Crystal  Space group  System  Functional  Remark  Result
tetragonal Al3Ti(1 0 2) surface  I4/mmm, #139  axes: 3.8 × 3.8 × 8.6 Å  r²SCAN+rVV10//rev-vdW-DF2  not checked against measurements  surface energy σ 2.22 J/m2
bare Ag(111) surface  -  ordered monolayer of the phosphonic acid C18H39O3P (R-PO(OH)2 → RPO3H* + ½ H2, R = octadecyl), 4.63 molecules per nm², 1 per cell  BEEF-vdW on rev-vdW-DF2 geometries  not checked against measurements  reaction energy per molecule relative to the uncoated surface and gas-phase molecules (negative = favorable) -1.66 eV; bare-substrate work function 4.64 eV
the aqueous cleavage of the Si-N bond of Si(NH2)3-NHSiH3 (a cluster model of silicon nitride) by HF with H3O⁺  -  3 further explicit waters, etchant at 1 mol/L, its parts already together, associative path  r²SCAN-D4/SMD//B3LYP-D4  this method missed its lab check; the change with temperature is unreliable; probably overstates the barrier, as another protonated group would leave first; another path, with a much lower barrier, may be taken instead; ωB97M-V's Si-N barriers are far below those from measured etch rates  log10(k_Eyring/s⁻¹) per bond at 80 °C with 1 mol/L pre-associated etchant 4.4
rutile TiO2 with 2 Ga for Ti and 1 O vacancy in 8 formula units  -  lowest arrangement found, (001) film at 0% biaxial strain, space group P1, the ideal rutile cell's axes a ≤ b, single domain at 0 K and fixed strain  GGA-PBEsol  the same calculation in r2SCAN+rVV10 missed its lab check; functionals disagree on whether it's polar; the cell is polar, so this may be a frozen ferroelectric's response; undoped rutile TiO2 comes out much too soft  orientationally averaged static dielectric constant 94.8; static εr perpendicular to the film surface 59.3; εs along a 95.9; static dielectric constant along b 129; c-axis static κ 59.4
gas-phase dissociative ionization e⁻ + BH(OMe)2 → BH(OMe)⁺ + OCH3 + 2 e⁻  -  -  r²SCAN-D4//ωB97X-D3(BJ)  not checked against measurements  thermochemical reaction threshold ΔE(0 K) 12.01 eV
α-Ga2O3  R-3c  interstitial Cu  HSE06  a further charge may be stable; a lower state may be missing; this method missed its lab check  most positive thermodynamically stable charge state 3 e; minimum stable charge q_min 0.00 e
NH2 adsorbate on an unpassivated Si0.5Ge0.5(100) substrate, p(2×2) buckled-dimer reconstruction  -  coverage 0.82 per nm², intact  r²SCAN+rVV10  one random arrangement of the alloy  shortest bond from adsorbate N to surface Si 1.72 Å; largest adsorption-induced change in N-H bond length -0.017 Å
single bismuth atom adsorbed on a suspended GaS monolayer  -  -  r²SCAN+rVV10  such values missed their lab check  (+/2+) level relative to the valence band maximum -0.82 eV; (+/2+) level's depth below the conduction band minimum 3.63 eV; ε(+2/+1) vs. vacuum -7.31 eV; (0/+) level relative to the valence band maximum 1.06 eV; (0/+) level's depth below the conduction band minimum 1.75 eV; ε(+1/0) vs. vacuum -5.44 eV